| Formula | Symmetry | Case | Method | Remark | Result |
|---|---|---|---|---|---|
| KTlZn₂F₆ | Fm-3m | - | WC | doubtful | reciprocal of the direction-averaged inverse hole effective mass 1.399 mₑ |
| Ca₃AlGaAs₄ | C2 | - | PBEsol | doubtful | mean high-frequency relative permittivity 11.00; directionally averaged long-wavelength refractive index 3.316 |
| BSiPN₄ | R3 | +3% biaxial strain in the (10-10) plane | HSE06+BSE | - | lowest direct exciton binding energy 0.791 eV; EX (lowest bright state) 5.017 eV; n at 589 nm including e–h interaction 2.044 |
| Mn₃FeB₄ | Pm | - | PBEsol+DMFT | - | largest paramagnetic-state d-shell local moment at long times 1.293 μB; largest equal-time local magnetic moment of any d shell 2.261 μB; ratio of the quasiparticle effective mass to the band mass 2.783 |
| KNa₂VO₈ | I-42m | - | HSE06 | doubtful: it includes the strain energy of another functional's geometry | K₃VO₈–Na₃VO₈ mixing energy (I-42m endmembers as reference) 14.52 meV/atom |
| HfTa₃C₂N₂ | P3m1 | - | MACE-MPA-0 (machine-learned potential) | - | elastic tensor component C44 107.3 GPa; VRH Poisson's ratio 0.298; speed of sound (longitudinal, polycrystalline) 5.744 km/s; polycrystalline transverse sound velocity 3.079 km/s; elastic Debye temperature θD 455.0 K |
| Ni₅Al | Cmmm | -3% uniaxial strain along [001] | r²SCAN | - | first-shell Ni bond distance (max.) 2.533 angstrom; average transverse strain 1.205 % |
| LaFeGe₃ | I4mm | -0.75% biaxial strain in the (001) plane | SevenNet-0 (machine-learned potential) | - | lowest ω_opt(Γ) (< 0 if imaginary) 80.74 1/cm |